First-principles data

formula	space group	case	functional	remark	result
gaseous Ru(CO)2(PH3)	-	name: dicarbonyl(phosphine)ruthenium	G0W0@ωB97X-D3(BJ)//ωB97X-D3(BJ)	not checked against measurements	binding energy of occupied level 1 (counted from the highest, with levels of like energy grouped) 6.7 eV; binding energy of occupied level 2 (counted from the highest, with levels of like energy grouped) 7.9 eV; binding energy of occupied level 3 (counted from the highest, with levels of like energy grouped) 8.1 eV; binding energy of occupied level 4 (counted from the highest, with levels of like energy grouped) 9.2 eV; binding energy of occupied level 5 (counted from the highest, with levels of like energy grouped) 11.7 eV; binding energy of occupied level 6 (counted from the highest, with levels of like energy grouped) 14.3 eV
cubic niobium monocarbide	Fm-3m, no. 225	vacancy-mediated migration of In, on Nb's site, paired with a vacancy of Nb, rich limits set by the pure elements or spontaneous vacancies, ignoring other compounds	DFT-r2SCAN	this method missed its lab check; an upper bound; diffusion in real samples may be far faster	activation energy of diffusion with equilibrium vacancies (Nb-rich) 7.16 eV; activation energy of diffusion with equilibrium vacancies (C-rich) 7.10 eV
O interstitial near the m-ZrO2(001)/a-SiO2 interface	-	3.6 Å into the monoclinic ZrO2 from interface 1, bonded to 1 O + 3 Zr at charge +2, bonded to 3 Zr at charge -2	TASK	one site in one model; includes a wider rearrangement of the stack; the defect moves or rebonds away from this site; its depth differs with its charge; the same calculation in HSE06 missed its lab check	effective correlation energy U (charge -1) -1.54 eV
wurtzite GaN co-doped with Be (25% of cation sites) and Ge (25% of cation sites)	-	stress-free, one quasi-random Ga24Be12Ge12N48 cell, single domain	r²SCAN+rVV10	not checked against measurements	piezoelectric constant e33 0.53 C/m²; piezoelectric constant e31 -0.26 C/m²; piezoelectric constant e15 -0.18 C/m²; piezoelectric constant e31,f of a clamped film -0.38 C/m²
reaction IrCp(CO)* → Ir(CO)* + (Cp)* on Ir(100)	-	-	rev-vdW-DF2	this method puts whole depositions too far uphill; an adsorbate's ring lies on the surface, and has nearly left its metal	reaction energy (each species adsorbed separately) -0.43 eV
amorphous phase of In-Ga-Zn-O with 2:1:3 cation stoichiometry	-	In atom (bonded to 5 O at 2.05 to 2.52 Å), defect-free, quenched sample 5	HSE06 on r²SCAN geometries	such values missed their lab check, which had only other elements; a learned potential made the glass; the sign means little, as η is near 1	quadrupole coupling C_Q of ¹¹⁵In 222 MHz
Mo	Im-3m	cleavage through a sheet of Li on Mo sites in the (100) plane, 2.52 Li per nm² or 1 per 4 primitive cells of the plane, neutral cell, cut between atomic planes 1.58 Å apart	PBEsol on rescaled r²SCAN geometries	not checked against measurements; may be of another magnetic state	change in the rigid work of separation per Li atom (from the pure crystal's) -2.56 eV; peak traction (in rigid separation, estimated at r2SCAN's peak opening) 37.8 GPa; relative change in the peak traction (from the pure crystal's, estimated at r2SCAN's peak opening) -10.3 %
2H-tungsten diselenide	P63/mmc, no. 194	Cl_{Se}, 2H polytype, at the measured lattice, charge +1, C3v symmetry, local vibrational mode: the only one	DFT-r2SCAN	may lie within the host's longitudinal optical band	harmonic wavenumber 317 cm-1
α-AlF3(01-12) with one added AlF3 unit	-	ligand transfer F* + Al(NMe2)3 → NMe2* + AlF(NMe2)2, which hands NMe2 to the added Al atom (originally bonded to 5 F), 1.92 nm² cell	r²SCAN+rVV10	not checked against measurements	energy of the most strongly bound state found (relative to the separated reactants) -3.12 eV
amorphous gallium zinc oxide with an atomic Ga:Zn ratio of 1:2	-	O atom (bonded to 1 Ga and 3 Zn; 3.66 Å from the defect) at an O vacancy with one H 3.9 Å away (charge -1; as H on metal; the missing O was bonded to 4 Zn; the metals nearest to the vacant site are Zn at 1.6 Å, Zn at 1.8 Å, Zn at 1.9 Å, Zn at 2.1 Å and Zn at 2.9 Å)	DFT-r2SCAN	such values missed their lab check; a learned potential made the glass; it may ionize in a larger cell; metals trap two of the electrons, and in HSE06 such forms are almost never as stable as charge +1	quadrupole coupling C_Q of ¹⁷O -3.84 MHz; field-gradient asymmetry η 0.24
amorphous In-Zn oxide (In:Zn = 1:3)	-	Zn atom (bonded to 3 O; to 4 O without the defect; 2.60 Å from the defect) at an O vacancy (charge +2; the missing O was bonded to 1 In and 3 Zn; nearest metals Zn at 2.2 Å, Zn at 2.2 Å, In at 2.6 Å, Zn at 2.6 Å and Zn at 3.5 Å)	HSE06 on r²SCAN geometries	such values missed their lab check; a learned potential made the glass	quadrupole coupling C_Q of ⁶⁷Zn 54.4 MHz
a shorted capacitor of wurtzite Al0.67Sc0.33N (0001) between Ti-ended TiN(111) electrodes	-	8 cation planes thick, ordered alloy with zigzag chains of the rarer cation, rock-salt TiN strained to fit the film, abrupt single-domain model, polarized from bottom to top, with one added N atom in the layer of cation plane 7 from the bottom, one per 55 Å², neutral cell	PBEsol with a finer k-mesh on r²SCAN+rVV10 geometries	not checked against measurements; the electrode is strained by up to 5.6%; the defect may be spread over several sites	formation energy of the added N (relative to N2 at 0 K, uncorrected) 1.97 eV
a-Al2O3 with OH coverage of 7.2 nm⁻²	-	C atom (in C16H41N4Ta; bonded to 3 H and C; one of 9 alike) of reacted Ta(NtBu)(NEt2)3 (turned into C16H41N4Ta (with H2 from the slab, on O)), coverage 0.45 per nm²	PBEsol ΔSCF on r²SCAN+rVV10 geometries	its lab check passed, but had no case like this; one small patch, and a learned potential made the glass; the surface is metastable, as it has a lower form; other products may be lower	core-level C 1s binding energy (from the vacuum level of the adsorbate-free surface, calibrated to one measured line) 289.76 eV
In2O3 (amorphous)	-	O atom (bonded to 4 In at 2.15 to 2.23 Å), defect-free, quenched sample 6	HSE06 on r²SCAN geometries	such values missed their lab check; a learned potential made the glass	quadrupole coupling C_Q of ¹⁷O 1.36 MHz
diffusion of the interstitial C along the coincidence interface of tetragonal MoSi2(110) with two sheets of graphene	-	matched at 4:13 surface cells, rotated by 13.9°, graphene strained by 2.1% and 1.8%	rev-vdW-DF2	the same calculation in r2SCAN missed its lab check; an idealized interface	segregation energy from the same defect in bulk MoSi2 (negative if bound) -3.50 eV
amorphous phase of In-Ga-Zn-O with 1:1:4 cation stoichiometry	-	metal with a share of the trapped electrons at an O vacancy holding one H (charge -1; with two electrons trapped on metals)	DFT-r2SCAN	such values missed their lab check; a learned potential made the glass; most sites may ionize in a larger cell; some sites include a lasting rearrangement of the glass; most sites are probably less stable than at charge +1	size of the quadrupole coupling C_Q of ⁶⁷Zn (mean over 14 sites where that is Zn) 24.9 MHz; size of the quadrupole coupling C_Q of ⁶⁷Zn (lowest of 14 sites where that is Zn) 11.5 MHz; size of the quadrupole coupling C_Q of ⁶⁷Zn (highest of 14 sites where that is Zn) 43.6 MHz; scatter (1σ) of the size of the quadrupole coupling C_Q of ⁶⁷Zn (over 14 sites where that is Zn) 11.4 MHz; size of the quadrupole coupling C_Q of ⁶⁷Zn (mean over the 9 sites where it's bonded to 3 O) 20.2 MHz
clean ZrN(100) surface after uptake of 1.2 F atoms/nm²	-	0.84 nm² cell	r²SCAN+rVV10	-	work function 3.00 eV; change in work function from the unmodified surface 0.71 eV
cubic trinickel silicide	Pm-3m, no. 221	vacancy-mediated migration of Ti, on Ni's site, paired with a vacancy of Ni	optB86b-vdW on r²SCAN geometries	not checked against measurements; an upper bound; activation energies built on it missed their lab check	migration barrier (in all three dimensions) 1.00 eV; top of the highest hop in which the guest moves (above the lowest guest-vacancy pair) 0.33 eV
wurtzite GaN	P63mc	B on Ga's site next to Sc on Ga's site, charge 0, atom: Sc with 4 N at 2.05 to 2.10 Å, part of the defect	DFT-r2SCAN	-	Bader charge of Sc (ground state) 1.88 e
B diffusion toward the bulk at the Rh(100) surface	-	1.7 B atoms/nm², from its most stable site up to 2.15 Å deep to that 2.15 to 4.3 Å deep	BEEF-vdW on rescaled rev-vdW-DF2 geometries	not checked against measurements	overall barrier (without zero-point energy) 1.87 eV
pre-reactive complex for the protonolysis reaction B(CH3)3 + N2H4 → B(CH3)2(NHNH2) + CH4 in the gas phase	-	singlet	ωB97M-V//ωB97X-D3(BJ)	not checked against measurements	enthalpy at 298 K relative to the separated reactants -72.9 kJ/mol
a 5-atom Zn cluster on α-cristobalite SiO2(101) with 2.4 OSiMe3 and 2.4 OH per nm²	-	unreacted with the surface	DFT-PBEsol	the same calculation in r2SCAN+rVV10 missed its lab check; an atom lies within the surface; the flat form may be barely stable, or a saddle; the flat form isn't level	energy of the heaped or upright form less the flat-lying form -0.64 eV
migration of the O atom deeper into ZrSi2 at its Si-terminated (021) surface	-	axes c < a < b, the most weakly bound atom of an adsorbed layer of 9.8 O atoms/nm² (6 per cell), with the others left on the surface, from its most stable site on the surface to that up to 2.58 Å deep	rev-vdW-DF2 + harmonic transition-state theory	not checked against measurements; magnetic, but relaxed without spin	log10 of the rate constant in s⁻¹ (200 °C) 5.1; log10 of the rate constant in s⁻¹ (300 °C) 6.5; log10 of the rate constant in s⁻¹ (400 °C) 7.5
interstitial H in amorphous In-Sn-Zn-O with an In:Sn:Zn atomic ratio of 4:1:1	-	150-atom sample no. 5, Fermi level at the conduction band minimum, against ½H2	HISS	a learned potential made the glass; the activation energy is too high, to judge by measurements on In-Ga-Zn oxides	lowest formation energy plus long-range migration barrier (charge +1) 0.07 eV
tetragonal hafnium silicate	I41/amd, no. 141	B_{Si}-Si_{Hf} pair, in its lowest form at each charge	DFT-r2SCAN	not checked against measurements	lowest principal value of the elastic dipole (positive if it expands the crystal) (charge -1, Fermi level at the valence band top) -28.7 eV; middle principal value of the elastic dipole (positive if it expands the crystal) (charge -1, Fermi level at the valence band top) -21.5 eV; highest principal value of the elastic dipole (positive if it expands the crystal) (charge -1, Fermi level at the valence band top) -8.9 eV
amorphous In-Ga-Zn oxide (In:Ga:Zn = 3:2:1)	-	Ga atom (bonded to 4 O at 1.80 to 1.89 Å), defect-free, quenched sample 5	DFT-r2SCAN	such values missed their lab check; a learned potential made the glass; the sign means little, as η is near 1	quadrupole coupling C_Q of ⁷¹Ga 22.0 MHz; field-gradient asymmetry η 0.99
In_Hf near the a-HfO2/a-In2O3 interface	-	5.4 Å into the amorphous HfO2 from interface 1, at a site bonded to 7 O	HISS	one site in one model; a metastable level in HSE06; includes a wider rearrangement of the stack; involves a charge at which the stack's own anions bond to each other; the same calculation in HSE06 missed its lab check	transition level above valence band of amorphous In2O3 (+1/0) 1.99 eV
cyclo[C(CCH3)CHCHCHCH]* → cyclo[C(CCH2)CHCHCHCH]* + H* on Co/Si-terminated CoSi2(110)	-	-	harmonic transition-state theory on rev-vdW-DF2	this method missed its lab check on barriers	log10 of the backward rate constant in s⁻¹ (300 °C, per site at unit coverages) 10.7
3C-SiC(001)-2×1:H	-	reaction Al(CH3)3(g) + H* → Al(CH3)2* + CH4(g) (exchange with a surface group; the two bonds swap partners) at a surface Si atom, 1.52 nm² cell	ωB97M-V//r²SCAN+rVV10	not checked against measurements	adsorption energy before reaction (negative if bound) -0.56 eV; reaction energy (from the separated reactants to the separated products) -0.49 eV; reaction energy (from the separated reactants to the adsorbed products, before desorption) -0.68 eV; desorption energy of the gaseous product 0.19 eV
α-In2Se3-type monolayer of Al2Se3 in its polar form	-	the polar form is taken with its fourfold metal below and sixfold above, in an applied vertical field D/ε0, positive upward, atoms held fixed	DFT (LDA)	not checked against measurements	out-of-plane electronic polarizability per area over ε0 (slope of the potential step against the field) 7.98 Å
gas-phase proton-transfer reaction RuCl4 + HCOOH → Ru(HCOO)Cl3 + HCl	-	-	ωB97X-D3(BJ)	a ground state's spin is unsure	activation entropy at 298 K and 1 bar (from separated reactants, singlet path) -155.1 J/(mol K); zero-point contribution to the activation enthalpy (from separated reactants, singlet path) -5.7 kJ/mol
rutile magnesium fluoride	-	Ru_{i}	DFT-HSE06	a lower state may be missing; this method missed its lab check on levels	emission width at 300 K (hole capture at charge +1) 0.94 eV